1. InPSTe3 in P1: PET-OMAD-S+D3(BJ) (machine-learned potential) cell volume per atom 28 Å^3/atom
2. ZrV2Mo3 in Cmmm: PET-MAD-S 1.6 (machine-learned potential) cell volume per atom 16 Å^3/atom